InAuPd3 (Cmcm), (100) surface plane, t_film = 9.2 Å by DFT-LDA (remark: doubtful: it includes the strain energy of another functional's geometry) → surface energy σ 1.62 J m-2
Zn2SrP2 (P-3m1), (11-20) surface plane, t_film = 4.0 Å by hybrid DFT (HSE06) → surface energy σ 0.67 J m-2